Cu4Zn2SiGeSe6Te2 (Pm), +3.6% shear strain between [010] and [100] by HSE06 -> mean nearest-neighbour distance 2.409 Å, shortest Te–neighbor distance in the first coordination shell 2.515 Å, longest Te–X distance (X = first-shell neighbor) 2.655 Å
BiAs2Te3 (No. 164), +2.4% [1-100]/[0001] shear strain by r2SCAN+D3(BJ) -> mean nearest-neighbour distance 2.896 Å, shortest Te–neighbor distance in the first coordination shell 2.834 Å, longest Te–X distance (X = first-shell neighbor) 3.234 Å
La2AuCdSi2 (P-6m2), on the lattice of La2AuZnSi2 by r2SCAN -> mean nearest-neighbour distance 2.728 Å, average nearest-neighbor distance at the 3-coordinate Cd site 2.469 Å
FeIr2Ga3 (No. 123), at the lattice parameters of FeCo2Ga3 by PBEsol -> mean nearest-neighbour distance 2.433 Å, average nearest-neighbor distance at the 8-coordinate Ir site 2.509 Å